DFT results

NaRhSn₂ [I4̄2d, #122] by DFT (r2SCAN) → volume 25 Å³/atom
LuTe₃ [P2₁/m, #11] by r2SCAN+D4 → magnetic moment 0.0 μ_B/atom
Ba₈Sr₇Ca₈EuMo₈O₄₈ [P1, #1] by DFT (r2SCAN) → theoretical energy band gap 0.1 eV
Cr₂TiN₂H [P3̄m1, #164] by DFT (PBEsol) → shear modulus 167 GPa, elastic modulus (E) 422 GPa
Tm₂O₂Te [I4/mmm, #139] by DFT (r2SCAN) → mass density 9.09 g/cc, decomposition energy (negative if stable) -92 meV per atom
WMoO6 [P21], (102) surface by r2SCAN+U → ionization energy 9.0 eV
Cs₂V₃Sn₂Sb₃ [R3̄m, #166] by r2SCAN+rVV10, with faces that a learned potential relaxed and DFT didn't → E_f (5 nm NP, from slabs relaxed by MLIP, not DFT) -0.236 eV per atom
Be2GeSiN4 [Pc] by DFT (r2SCAN) → formation energy -1.1 eV per atom
Sc(SH)S [I41md], (211) surface by DFT (r2SCAN) → surface energy per unit area 0.5 J/m²
NiGaSn [P4/nmm, #129] by DFT (r2SCAN) → shear modulus 42 GPa, elastic modulus (E) 111 GPa
CsNi₂₀N₄ [Cmmm, #65] by DFT (r2SCAN) → shear modulus 30 GPa, elastic modulus (E) 78 GPa
Ti₄MoSe₄ [I4/m, #87] by DFT (r2SCAN) → formation energy -1.1 eV per atom
ScMo₃ [P4/nmm, #129] by DFT (PBEsol) → mass density 8.10 g/cc, decomposition energy (negative if stable) 0 meV per atom, density of states at the Fermi energy 0.40 per eV per atom
K16N15ClO16F32 [Cm] by r2SCANh → volume 16 Å³/atom
AlSbO₄ [P2₁2₁2, #18] by hybrid DFT (HSE06) → theoretical energy band gap 4.0 eV
Ba2NiGe2 [P21/m] by DFT (r2SCAN) → K0 38 GPa